* MoNiSi (F-43m), (110) surface, 3.9 Å film: BLYP workfunction 4.0 eV